crystal & symmetry & theory & ε″ (interband, 0.5 eV) & ε″ (interband, 0.75 eV) & ε″ (interband, 1 eV) & ε″ (interband, 1.25 eV) & ε″ (interband, 1.5 eV) & ε″ (interband, 2 eV) \\
\hline
ScOsGe & P-62m & DFT-r2SCAN & 6.5 & 4.5 & 5.5 & 20 & 17 & 24 \\